Calculated properties

the gas-phase dissociative electron attachment e⁻ + RhCp(N2) → Rh(N2)⁻ + Cp by B2GP-PLYP-D3(BJ)//ωB97X-D3(BJ) (remark: not checked against measurements; a ground state's spin is unsure) -> thermochemical threshold energy at 0 K 1.96 eV
gas-phase dissociative electron attachment e⁻ + InMe(PH3) → In(PH3)⁻ + CH3 by B2GP-PLYP-D3(BJ)//ωB97X-D3(BJ) (remark: not checked against measurements) -> thermochemical threshold energy at 0 K 1.93 eV
gas-phase ion-pair formation e⁻ + TeCl(NHMe) → Te(NHMe)⁺ + Cl⁻ + e⁻ by r²SCAN-D4//ωB97X-D3(BJ) (remark: not checked against measurements; a ground state's spin is unsure) -> thermochemical threshold energy at 0 K 6.93 eV
the gas-phase dissociative electron attachment e⁻ + ZnMe2(NMe3) → ZnMe(NMe3)⁻ (as loosely held pieces) + CH3 by B2GP-PLYP-D3(BJ)//ωB97X-D3(BJ) (remark: not checked against measurements) -> thermochemical threshold energy at 0 K 2.60 eV
the gas-phase dissociative ionization e⁻ + MoF5(SMe) → MoF5 + SMe⁺ + 2 e⁻ by ωB97M-V//ωB97X-D3(BJ) (remark: not checked against measurements) -> thermochemical threshold energy at 0 K 10.27 eV
gas-phase dissociative ionization e⁻ + SiCl(NHMe) → SiCl + NHMe⁺ (rearranged) + 2 e⁻ by B2GP-PLYP-D3(BJ)//ωB97X-D3(BJ) (remark: not checked against measurements) -> thermochemical threshold energy at 0 K 10.23 eV
gas-phase dissociative ionization e⁻ + SH(NMe2) → S(NMe2)⁺ + H + 2 e⁻ by CCSD(T)//ωB97X-D3(BJ) (remark: not checked against measurements) -> thermochemical threshold energy at 0 K 10.57 eV
gas-phase dissociative electron attachment e⁻ + SiMe2(tBu) → SiMe2 + tBu⁻ by B2GP-PLYP-D3(BJ)//ωB97X-D3(BJ) (remark: not checked against measurements) -> thermochemical threshold energy at 0 K 2.45 eV
dissociative electron attachment to gas-phase Ta(SH)3 producing Ta(SH)2⁻ and SH by ωB97M-V//ωB97X-D3(BJ) (remark: not checked against measurements; a ground state's spin is unsure; the neutral has a lower form) -> thermochemical threshold energy at 0 K 2.48 eV
gas-phase ion-pair formation e⁻ + Ag(allyl) → Ag⁺ + allyl⁻ + e⁻ by ωB97M-V//ωB97X-D3(BJ) (remark: not checked against measurements; unsure, as CCSD(T) disagrees) -> thermochemical threshold energy at 0 K 8.03 eV
gas-phase DEA reaction MnOCl + e⁻ → MnCl + O⁻ by B2GP-PLYP-D3(BJ)//ωB97X-D3(BJ) (remark: not checked against measurements) -> thermochemical threshold energy at 0 K 2.40 eV
gas-phase dissociative electron attachment e⁻ + MoCp(OH)2 → Mo(OH)2 + Cp⁻ by B2GP-PLYP-D3(BJ)//ωB97X-D3(BJ) (remark: not checked against measurements; a ground state's spin is unsure) -> thermochemical threshold energy at 0 K 1.82 eV